When an O atom (bonded to 3 In and 1 Ga; 3.98 Å from the defect) at an O vacancy (charge +2; the missing O was bonded to 2 In and 2 Zn; nearest metals In at 2.2 Å, In at 2.4 Å, Zn at 2.7 Å, Zn at 2.9 Å and Zn at 3.1 Å) in amorphous InGaZnO4 (cooled at 270 K/ps) is calculated with LAK on r2SCAN geometries (remark: such values missed their lab check; a learned potential made the glass), the ¹⁷O quadrupolar coupling constant C_Q is 2.39 MHz.
When a substrate-free HfO₂ film 6 cation layers thick, cut parallel to the (100) plane of the monoclinic P21/c crystal (bare) is calculated with one-shot HSE06 on r2SCAN+rVV10 orbitals and geometries (remark: not checked against measurements; the k-mesh can miss a band edge), the mean electron affinity χ of the two faces, referenced to the bulk conduction band minimum is 2.92 eV.
When the H–C complex (Hᵢ–C_{O}) in ZrHfO₄ in Pc, no. 7 (polar orthorhombic phase, Hf and Zr in alternate (001) planes, charge -3, on the O site with 2 Hf at 2.13 to 2.25 Å and 2 Zr at 2.13 to 2.26 Å, atom: O with 2 Hf at 2.05 to 2.30 Å, 2 Zr at 2.18 to 2.35 Å and 3 O at 2.47 to 2.52 Å, 2.2 Å from the defect) is calculated with r2SCAN ΔSCF (remark: such values missed their lab check), the O 1s core-level shift relative to the same site in the perfect crystal is -0.57 eV, the O 1s BE shift referenced to the mean over O sites in the pristine host is -0.79 eV, the O 1s initial-state CLS vs. the equivalent site in defect-free bulk is -0.42 eV and the screening contribution to the O 1s binding-energy shift with respect to the corresponding site in the pristine crystal is -0.15 eV.
We ran r2SCAN on r2SCAN+rVV10 geometries on a surface W atom (bonded to 10 W, and to O of the adsorbate; 0.1 Å above the adsorbate-free surface's top heavy atom; one of 6 alike) beside intact adsorbed RuO4 on clean W(110) surface (coverage 0.88 per nm²) (remark: partly dissociated, with a bond stretched by over 18%; at best metastable, as a reacted form is lower) and found that its Bader atomic charge q(W) in the electronic ground state is 0.24 e, its Bader charge of W with the core hole (hole charge included) is -0.31 e and its spread of initial-state W 4f7/2 binding-energy shifts over like sites (maximum minus minimum) is 0.18 eV.
We ran transition-state theory on r2SCAN+rVV10 with PBEsol's prefactor on a single Ru adatom at a B-type step on Ru(0001) (remark: this method missed its lab check on barriers; the program warned about an electronic state; functionals disagree on its spin; the slab's magnetism may be an artefact) and found that its single-path rate of terrace migration by hopping at 25 °C is 12000 s⁻¹, its single-path rate of terrace migration by hopping at 100 °C is 590000 s⁻¹, its single-path rate of terrace migration by hopping at 250 °C is 5.2e+07 s⁻¹ and its single-path rate of terrace migration by hopping at 400 °C is 6.2e+08 s⁻¹.
When a substitutional Mg impurity at the B site (MgB) in zinc-blende BN (charge -1, atom: B with 4 N at 1.50 to 1.59 Å, 2.6 Å from the defect) is calculated with r2SCAN ΔSCF (remark: such values missed their lab check, which had only other elements), the B 1s binding energy shift with respect to the pristine bulk is -0.73 eV, the initial-state contribution to the B 1s core-level shift relative to the perfect crystal is -0.75 eV and the core-hole screening component of the boron 1s XPS chemical shift vs. the defect-free crystal is 0.02 eV.
When a Cl atom (in Cl3Hf; bonded to Hf) of the adsorbed product of the step HfCl4 → HfCl3* + Cl* on clean m-ZrO₂(1̄11) (coverage 0.75 per nm²) is calculated with r2SCAN on r2SCAN+rVV10 geometries (remark: the product may have lower forms), the Bader atomic charge q(Cl) in the electronic ground state is -0.60 e, the Bader charge of Cl with the core hole (hole charge included) is 0.12 e and the adsorbate Bader electron gain in the core-hole state (overstates charge transfer) is 0.23.
When the reaction O-[C6H15Si]* + MoCl5 → O-MoCl4* + [C6H15Si]Cl at a full inhibitor layer of (tert-butyl)(dimethylamino)dimethylsilane (bound by SiMe2(tBu)(NMe2) + H* → SiC6H15* + C2H7N; 2.1 per nm²), less one molecule per cell, on OH-terminated amorphous SiO₂ (4.1 OH nm⁻²) (1.45 nm² cell, gas at 10 Pa) is calculated with transition-state theory on rev-vdW-DF2//r2SCAN+rVV10 (remark: not checked against measurements; one patch of a glass that a learned potential made; the slab has a lower form; with estimated vibrations), the log k (base 10, k in s⁻¹) for the surface reaction from the adsorbed state at 400 °C is -0.3.